[HISS] VWSe2Te2 (P3m1): total magnetic moment per atom = 0.22 μB per atom
[PBEsol] kagome FeGe, biaxial ε_∥ = -1.5%, (10-10) plane: total magnetic moment per atom = 0.60 μB per atom; vs measured: unstrained FeGe (B20, P213): saturation moment per atom = 0.5 μB (bulk, field-saturated helimagnet)
[r²SCAN+SOC] tetragonal LuFeNO (P4/mmm, tetragonal): total magnetic moment per atom = 1.00 μB per atom
[HSE06] SrNiMnZn (R3m): total magnetic moment per atom = 1.17 μB per atom
[HSE06] cubic Cs2KRuH6 (cesium potassium ruthenium hydride) (Fm-3m, cubic): total magnetic moment per atom = 0.10 μB per atom
[HSE06] orthorhombic intermetallic Ta2FeCoNi4 (Cmmm, orthorhombic) (remark: doubtful: the cell isn't fully relaxed): total magnetic moment per atom = 0.56 μB per atom
[r2SCAN] trigonal BaCoAsO6 (P312, trigonal): total magnetic moment per atom = 0.22 μB per atom
[PBEsol] orthorhombic intermetallic Ni5Sn (Cmmm, orthorhombic): total magnetic moment per atom = 0.12 μB per atom